electron-induced loss of a singly charged fluorine cation from gas-phase ZrFCl leaving neutral ZrCl and 2 free electrons
functional: r2SCAN-D4//ωB97X-D3(BJ)
remark: not checked against measurements; a ground state's spin is unsure
thermodynamic threshold (T = 0 K): 24.28 eV

gas-phase dissociative ionization e⁻ + ReO2Me → ReO2 + CH3⁺ + 2 e⁻
functional: CCSD(T)//ωB97X-D3(BJ)
remark: not checked against measurements; some of this molecule's thresholds have a large triples correction
thermodynamic threshold (T = 0 K): 13.19 eV

gas-phase negative ion formation via e⁻ + RuH(CO) → Ru(CO)⁻ + H
functional: PBE0-D3(BJ)//ωB97X-D3(BJ)
remark: not checked against measurements
thermodynamic threshold (T = 0 K): 1.68 eV

gas-phase dissociative electron attachment e⁻ + InMe2(NHMe) → InMe2⁻ + NHMe
functional: r2SCAN-D4//ωB97X-D3(BJ)
remark: not checked against measurements
thermodynamic threshold (T = 0 K): 1.51 eV

gas-phase negative ion formation via e⁻ + C₂F₃I → C₂F₃⁻ + I, parent molecule: trifluoroiodoethylene
functional: ωB97M-V//ωB97X-D3(BJ)
remark: not checked against measurements
thermodynamic threshold (T = 0 K): 0.45 eV

gas-phase dissociative ionization e⁻ + InCl3(NCMe) → InCl2(NCMe) + Cl⁺ + 2 e⁻, NCMe: acetonitrile
functional: PBE0-D3(BJ)//ωB97X-D3(BJ)
remark: not checked against measurements
thermodynamic threshold (T = 0 K): 16.88 eV

the gas-phase dissociative electron attachment e⁻ + WO(NMe2)2 → WO(NMe2)⁻ + NMe2
functional: B2GP-PLYP-D3(BJ)//ωB97X-D3(BJ)
remark: not checked against measurements; a ground state's spin is unsure
thermodynamic threshold (T = 0 K): 3.32 eV

electron-induced loss of a singly charged oxygen cation from gas-phase SO(OH)₂ leaving neutral S(OH)₂ and 2 free electrons, parent molecule: sulfurous acid
functional: r2SCAN-D4//ωB97X-D3(BJ)
remark: not checked against measurements
thermodynamic threshold (T = 0 K): 18.79 eV

the gas-phase ion-pair formation e⁻ + W(PF3) → W⁺ + PF3⁻ + e⁻
functional: B2GP-PLYP-D3(BJ)//ωB97X-D3(BJ)
remark: not checked against measurements; a ground state's spin is unsure
thermodynamic threshold (T = 0 K): 9.02 eV

gas-phase dissociative ionization e⁻ + PMe2(NCO) → PMe2 + NCO⁺ + 2 e⁻
functional: B2GP-PLYP-D3(BJ)//ωB97X-D3(BJ)
remark: not checked against measurements
thermodynamic threshold (T = 0 K): 15.66 eV

electron-attachment-induced cleavage of vapor-phase CrS₃ into neutral CrS₂ and the atomic sulfur anion
functional: B2GP-PLYP-D3(BJ)//ωB97X-D3(BJ)
remark: not checked against measurements; an electronic state is unsure
thermodynamic threshold (T = 0 K): 1.74 eV

the gas-phase dissociative ionization e⁻ + TiCl4(SMe2) → TiCl4⁺ + Me2S + 2 e⁻
functional: B2GP-PLYP-D3(BJ)//ωB97X-D3(BJ)
remark: not checked against measurements
thermodynamic threshold (T = 0 K): 11.89 eV

electron-impact cracking of SnHI₃ gas to SnHI₂⁺ + I + 2e⁻
functional: CCSD(T)//ωB97X-D3(BJ)
remark: not checked against measurements
thermodynamic threshold (T = 0 K): 10.01 eV

vapor-phase ion-pair formation reaction [LiCl]2 + e⁻ → [LiCl]⁺ + [LiCl]⁻ + e⁻
functional: B2GP-PLYP-D3(BJ)//ωB97X-D3(BJ)
remark: not checked against measurements
thermodynamic threshold (T = 0 K): 11.25 eV

the gas-phase dissociative ionization e⁻ + VO(NH2) → V(NH2)⁺ + O + 2 e⁻
functional: r2SCAN-D4//ωB97X-D3(BJ)
remark: not checked against measurements
thermodynamic threshold (T = 0 K): 13.03 eV

gas-phase DEA pathway of GaH₂(NiPr₂) with GaH₂⁻ as the ionic fragment and NiPr₂ as the neutral fragment
functional: B2GP-PLYP-D3(BJ)//ωB97X-D3(BJ)
remark: not checked against measurements
thermodynamic threshold (T = 0 K): 2.41 eV

gas-phase dissociative ionization e⁻ + AlF3(PMe3) → AlF3 + PMe3⁺ + 2 e⁻
functional: PBE0-D3(BJ)//ωB97X-D3(BJ)
remark: not checked against measurements
thermodynamic threshold (T = 0 K): 9.20 eV

electron-attachment-induced cleavage of vapor-phase CF₃CH₂I into neutral CF₃CHI and the atomic hydrogen anion, parent molecule: 1,1,1-trifluoro-2-iodoethane
functional: CCSD(T)//ωB97X-D3(BJ)
remark: not checked against measurements
thermodynamic threshold (T = 0 K): 3.54 eV

gas-phase Zr(NH₂)⁺ production via e⁻ + Zr(NH₂)₂ → Zr(NH₂)⁺ + NH₂ + 2e⁻
functional: r2SCAN-D4//ωB97X-D3(BJ)
remark: not checked against measurements; a ground state's spin is unsure
thermodynamic threshold (T = 0 K): 10.15 eV

gas-phase SiH⁺ production via e⁻ + SiH₃SiH → SiH⁺ + SiH₃ + 2e⁻
functional: PBE0-D3(BJ)//ωB97X-D3(BJ)
remark: not checked against measurements
thermodynamic threshold (T = 0 K): 10.66 eV

the gas-phase ion-pair formation e⁻ + AlMe2(iBu) → AlMe2⁻ + iBu⁺ (rearranged) + e⁻
functional: r2SCAN-D4//ωB97X-D3(BJ)
remark: not checked against measurements
thermodynamic threshold (T = 0 K): 8.81 eV

gas-phase dissociative ionization e⁻ + In(allyl)Me2 → InMe2 + allyl⁺ + 2 e⁻
functional: CCSD(T)//ωB97X-D3(BJ)
remark: not checked against measurements
thermodynamic threshold (T = 0 K): 10.23 eV

gas-phase dissociative electron attachment e⁻ + SeCl(NEtMe) → Se(NEtMe) + Cl⁻
functional: r2SCAN-D4//ωB97X-D3(BJ)
remark: not checked against measurements
thermodynamic threshold (T = 0 K): -0.99 eV

the gas-phase dissociative ionization e⁻ + GeCl3(NHtBu) → GeCl2(NHtBu)⁺ + Cl + 2 e⁻
functional: PBE0-D3(BJ)//ωB97X-D3(BJ)
remark: not checked against measurements
thermodynamic threshold (T = 0 K): 11.09 eV

the gas-phase ion-pair formation e⁻ + NbOBr → NbBr⁺ + O⁻ + e⁻
functional: CCSD(T)//ωB97X-D3(BJ)
remark: not checked against measurements; some of this molecule's thresholds have a large triples correction
thermodynamic threshold (T = 0 K): 13.36 eV

the gas-phase dissociative ionization e⁻ + Y(iPr-fmd) → Y + iPr-fmd⁺ (rearranged) + 2 e⁻, iPr-fmd: N,N'-diisopropylformamidinato
functional: B2GP-PLYP-D3(BJ)//ωB97X-D3(BJ)
remark: not checked against measurements; an atom's spin-orbit lowering may be too small
thermodynamic threshold (T = 0 K): 10.34 eV

gas-phase dissociative electron attachment e⁻ + MoCl3(PMe3) → MoCl2(PMe3)⁻ + Cl
functional: PBE0-D3(BJ)//ωB97X-D3(BJ)
remark: not checked against measurements; a ground state's spin is unsure
thermodynamic threshold (T = 0 K): 2.79 eV

process e⁻ + Al(NCO)₂ → Al(NCO) + NCO⁻ (dissociative attachment, gas phase)
functional: B2GP-PLYP-D3(BJ)//ωB97X-D3(BJ)
remark: not checked against measurements
thermodynamic threshold (T = 0 K): -0.23 eV

gas-phase dissociative electron attachment e⁻ + Ru(allyl)(cod) → Ru(cod)⁻ + allyl, cod: 1,5-cyclooctadiene
functional: B2GP-PLYP-D3(BJ)//ωB97X-D3(BJ)
remark: not checked against measurements
thermodynamic threshold (T = 0 K): 2.65 eV

gas-phase dissociative electron attachment e⁻ + SiMe2(iPr) → SiMe2 + iPr⁻
functional: CCSD(T)//ωB97X-D3(BJ)
remark: not checked against measurements
thermodynamic threshold (T = 0 K): 2.59 eV

gas-phase negative ion formation via e⁻ + AsHI → AsH⁻ + I
functional: CCSD(T)//ωB97X-D3(BJ)
remark: not checked against measurements
thermodynamic threshold (T = 0 K): 0.92 eV

gas-phase ion-pair formation e⁻ + SnMe3(NH2) → SnMe2(NH2)⁺ + CH3⁻ + e⁻
functional: B2GP-PLYP-D3(BJ)//ωB97X-D3(BJ)
remark: not checked against measurements
thermodynamic threshold (T = 0 K): 9.00 eV